Computed values

At the DFT (PBEsol) level, Cu2InGaTe4 [I-4] (-1.5% uniaxial strain along [001]) shows a lattice parameter a of 6.112 angstrom, a unit-cell edge length c of 11.99 angstrom, a ρ_calc of 6.094 g/cm^3, a mean NN distance of 2.586 angstrom, a shortest Te–neighbor distance in the first coordination shell of 2.537 angstrom and a longest Te–neighbour distance in the first coordination sphere of 2.792 angstrom.